Within DFT (r2SCAN), a random substitutional alloy of Ga0.923B0.077N [F-43m, no. 216] is found to have a mean nearest neighbour distances (Ga–N) of 1.94 Å and a mean nearest neighbour distances (B–N) of 1.66 Å.
The (10-1) surface of FeO [C2/c] (ending in FeO over FeO) was studied in r2SCAN+U, where its surface energy equals 0.75 J/m2.
Within DFT (r2SCAN), a (001)-oriented orthorhombic Sm-123 surface [Pmmm, no. 47] (Ba-terminated, with O beneath) is found to have a work function of 1.98 eV.
Within r2SCAN+rVV10, a (100)-oriented monoclinic In2HgTe2 surface [P21/m, no. 11] (Te-terminated, with In, Te and HgIn beneath) is found to have a tensile surface stress averaged over directions of 0.6 N/m.
a (11-1)-oriented monoclinic FeP3O11 surface [C2/c, no. 15] (O-terminated, with a half-occupied layer of O, O, P, a half-occupied layer of O, O, O and P beneath, from the bulk band edges) was studied in r2SCAN+U, where its electron affinity equals 7.04 eV.
Within hybrid DFT (HSE06), a (01-12)-oriented rhombohedral magnesium selenide surface [R3m, no. 160] (terminated by a half-occupied layer of Mg, with Se beneath, from the bulk band edges) is found to have an ionization energy of 7.64 eV.
The (001) surface of Ca2InN [Cmcm] (ending in Ca2InN over Ca2InN) was studied in DFT (r2SCAN), where its outer atoms move out from slab middle (In) equals 0.12 Å and its outer atoms move out from slab middle (N) equals -0.12 Å.
A random substitutional alloy of ScNb0.25Ta0.75O4 [P2/c, no. 13] was studied in DFT (r2SCAN), where its mean nearest neighbour distances (Nb–O) equals 2.01 Å and its mean nearest neighbour distances (Ta–O) equals 2.00 Å.